1. orthorhombic K2Hf2O5 (No. 52): r²SCAN mean K Bader volume 18.5 Å^3, mean Hf Bader volume 10.3 Å^3, mean O Bader volume 15.5 Å^3
2. tetragonal Sr2Pt3AgIn4 (No. 115): r²SCAN n(In 5p) per atom summed over filled states 2.3, band center ε_5p − EF of occupied In states -2.85 eV